We ran r2SCAN+rVV10 on AuBr2Cl3Rb6 [C2/m] and found that its mean Rb Bader volume is 29.2 Å³, its mean Au Bader volume is 51.3 Å³, its mean Br Bader volume is 48.0 Å³ and its mean Cl Bader volume is 40.5 Å³.
We ran DFT-r2SCAN on CuGeHf [P63/mmc] and found that its mean Hf Bader volume is 14.2 Å³, its mean Cu Bader volume is 14.1 Å³ and its mean Ge Bader volume is 19.2 Å³.
We ran DFT-r2SCAN on GdLaO2 [R-3m] and found that its bulk resistivity times mean free path along the axis where the product is largest is 44.7 ×10⁻¹⁶ Ω m².
We ran r2SCAN+rVV10 on C7H4CuN4O3 [P-1] and found that its valence band effective density of states N_v at 300 K is 1.3e+20 cm^-3, its energy separation to the next valence band of the same spin is 0.33 eV and its splitting between the highest spin-up and highest spin-down valence states is 0.05 eV.